DFT results

When SeS (space group P1) is calculated with r2SCAN+rVV10, the modulus of rigidity (G) is 9.5 GPa, the Young's modulus is 24.2 GPa, the negative ratio of transverse to axial strain is 0.28, the crystallographic density D_x is 3.59 g/cm3, the B is 12.5 GPa and the universal anisotropic index is 10. In experiments on SeS (phase not stated), the density is 3.29 g/cm³.

When NiAs-type NiSb is calculated with DFT-r2SCAN, the Fermi-level density of states g(E_F) in the presence of SOC is 0.43 per eV per atom.

We ran r2SCAN+U on Na₂Li₃CoO₄ (space group Pnnm, no. 58) and found that its electron density-of-states effective mass is 27 m₀, its effective density of states in the conduction band at room temperature is 3.6e+21 cm^-3, its E(next same-spin CB) − E(lowest CB) is 0.00 eV, its hole effective mass m_p* is 20 m₀, its density-of-states mass m_d* for holes is 21 m₀ and its valence band effective density of states N_v at room temperature is 2.4e+21 cm^-3.

We ran r2SCAN+U+rVV10 on RbMgFe₂Br₈ (space group P1, no. 1) and found that its effective mass of holes at 9° to the a-axis is 5.1 m₀, its m_h* (9° from b*) is 5.3 m₀ and its out-of-plane hole effective mass (⊥ ab) is 47 m₀.

When TiTe (space group I4₁md, no. 109) is calculated with DFT-r2SCAN, the α_s (opaque sample) is 51 %, the fraction of daylight transmitted by a 10-nm-thick film is 29 %, the spectral width of the hyperbolic regime is 0.00 eV and the average interband ε₂ between 800 and 2500 nm is 32.

When TiAl₂Ge (space group I4/mmm, no. 139) is calculated with DFT-r2SCAN, the computed bandgap is 0.00 eV.

We ran r2SCAN+rVV10 on SrIn2Cl4 (space group C2/m) and found that its in-plane electron mass is 0.71 m₀, its electron density-of-states effective mass is 0.68 m₀, its effective density of states in the conduction band at room temperature is 1.4e+19 cm^-3, its splitting between the lowest and second-lowest conduction bands is 0.58 eV, its hole effective mass m_p* is 1.6 m₀ and its in-plane m_h* is 2.1 m₀.

When Li2CdPb (space group Fm-3m) is calculated with DFT-r2SCAN (remark: metallic, and in good metals electrons carry most of the heat), the Pugh's ductility index (B/G) is 2.43, the longitudinal sound velocity v_L is 2.82 km/s, the shear sound velocity is 1.45 km/s, the average sound velocity is 1.63 km/s, the Debye temperature T_D is 180 K and the κ_ph,min is 0.44 W/(m K).

We ran DFT-HSE06 on MnAsO₄ (space group Pnc2, no. 30) and found that its computed min. direct gap is 2.07 eV.

When CaCu₂Au₄ (space group I4/mmm, no. 139) is calculated with DFT-r2SCAN, the R(450 nm) is 55 %, the R(550 nm) is 60 %, the R(633 nm) is 68 % and the R(650 nm) is 70 %.

We ran DFT-r2SCAN on ScPt₉Sn₂ (space group P4/mmm, no. 123) and found that its N_3d(E_F) of Sc in states/(eV·Sc atom) is 0.10, its N_5d(E_F) of Pt in states/(eV·Pt atom) is 0.55, its N_5s(E_F) of Sn in states/(eV·Sn atom) is 0.036 and its N_5p(E_F) of Sn in states/(eV·Sn atom) is 0.074.

We ran r2SCAN+U on KFePO4 (space group P21/c) and found that its 2p orbital population per O atom (occupied states) is 5.1 and its centre of gravity of the occupied O 2p states with respect to the top of the valence band is -4.27 eV.

When HfTa₂Sn (space group P2₁/m, no. 11) is calculated with DFT-r2SCAN, the ε″ (interband, 0.5 eV) is 64, the ε″ (interband, 0.75 eV) is 38, the ε″ (interband, 1 eV) is 26, the ε″ (interband, 1.25 eV) is 21, the ε″ (interband, 1.5 eV) is 25 and the ε″ (interband, 2 eV) is 20.

We ran r2SCAN+rVV10 on Li₂AgAuI₄ (space group I4̄2m, no. 121) and found that its electron mass m* in the basal (ab) plane is 0.27 m₀ and its m_e*[001] is 0.31 m₀.

We ran r2SCAN shifted to the HSE06 gap with spin–orbit coupling on MgZrPt2Sb2 (space group I-42d) and found that its computed absorption onset relative to the band gap is 0.14 eV, its direct optical absorption onset E_onset at 10 μm⁻¹ is 1.40 eV, its direct-transition absorption coefficient α(589 nm) is 28 per μm and its ideal PCE at 0.5 μm absorber thickness (direct transitions only) is 11.3 %.

We ran DFT-r2SCAN on SrCaMgBr₆ (space group P3̄1c, no. 163) and found that its electronic band gap at the r2SCAN level without SOC is 5.11 eV.

We ran DFT-r2SCAN on Ca₂Au₃Zn₅ (space group P4̄m2, no. 115) and found that its plasma frequency is 5.82 eV, its rms electron group velocity at E_F is 8.58 ×10⁵ m/s, its product of electrical resistivity ρ and carrier mean free path λ is 13.3 ×10⁻¹⁶ Ω m², its minimum plasma frequency is 4.32 eV, its maximum Drude plasma frequency is 6.44 eV and its best-axis ρλ is 10.9 ×10⁻¹⁶ Ω m².

When Rb₂NaNpS₄ (space group P2/m, no. 10) is calculated with r2SCAN+rVV10, the net magnetic moment μ is 0.00 μB per atom.

When Ta₂RhB₂ (space group P4/mbm, no. 127) is calculated with DFT-r2SCAN, the volume is 11.8 Å³/atom.

We ran DFT-r2SCAN on Rb4LiZn3F12 (space group Im-3m) and found that its minimum Zn–F interatomic distance is 1.94 Å, its minimum Li–F interatomic distance is 2.16 Å and its minimum Rb–F interatomic distance is 2.90 Å.

When ScCu₂Ga₃ (space group Immm, no. 71) is calculated with DFT-r2SCAN, the volume is 15.6 Å³/atom.

We ran DFT-r2SCAN on Ti2Co3Pt3 (space group Pmmm) and found that its zz component of the Ti electric-field-gradient tensor in its principal axis system is 0.74 ×10²¹ V/m², its EFG asymmetry parameter η at the Ti site is 0.76, its abs(C_Q) for Ti is 4.45 MHz and its position of the highest-frequency peak in the titanium NQR spectrum is 0.895 MHz.

We ran DFT-r2SCAN on Mg2Hg2RuO6 (space group C2/m) and found that its minimum Ru–O interatomic distance is 1.91 Å, its minimum Hg–O interatomic distance is 2.00 Å and its minimum Mg–O interatomic distance is 2.06 Å.

When La₅Ir₆In₁₁ (space group Cmmm, no. 65) is calculated with DFT-r2SCAN, the volume is 23.2 Å³/atom.

When RuBi4I2 (space group I4/m) is calculated with r2SCAN+rVV10, the Pugh's ductility index (B/G) is 2.14, the longitudinal sound velocity v_L is 1.91 km/s, the shear sound velocity is 1.02 km/s, the average sound velocity is 1.14 km/s, the Debye temperature T_D is 105 K and the κ_ph,min is 0.21 W/(m K).

We ran DFT-r2SCAN on La₂AgZn₂ (space group C2/m, no. 12) and found that its maximum ρλ over the transport axes is 29.6 ×10⁻¹⁶ Ω m².

When Gd₂Pd₂O₅ (space group P4₂/m, no. 84) is calculated with DFT-r2SCAN, the electron effective mass is 1.70 m₀.

We ran DFT-r2SCAN on the 99Ru Mössbauer parameters of Sc₃RuZn₂ (space group P4/mmm, no. 123) and found that its Ru IS vs. Ru metal is -0.05 mm/s, its Mössbauer quadrupole coupling of ruthenium is 0.37 mm/s, its zz component of the Ru electric-field-gradient tensor in its principal axis system is 4.84 ×10²¹ V/m² and its EFG asymmetry parameter η at the Ru site is 0.00.

We ran DFT-r2SCAN on CuMgF₅ (space group C2/c, no. 15) and found that its electron effective mass is 6.80 m₀.

When HfZr2Ni4Si4 (space group Immm) is calculated with DFT-r2SCAN, the density of states at the Fermi level is 0.24 per eV per atom.

We ran DFT-r2SCAN on shandite-type Ni3Pb2Se2 (space group R-3m) and found that its ε″ (interband, 0.5 eV) is 55, its ε″ (interband, 0.75 eV) is 37, its ε″ (interband, 1 eV) is 25, its ε″ (interband, 1.25 eV) is 20, its ε″ (interband, 1.5 eV) is 19 and its ε″ (interband, 2 eV) is 19.

When Ti₂Co₂Au (space group P4/mbm, no. 127) is calculated with DFT-r2SCAN, the modulus of rigidity (G) is 76.3 GPa, the Young's modulus is 198 GPa, the negative ratio of transverse to axial strain is 0.30, the crystallographic density D_x is 9.92 g/cm3, the B is 161 GPa and the universal anisotropic index is 0.13.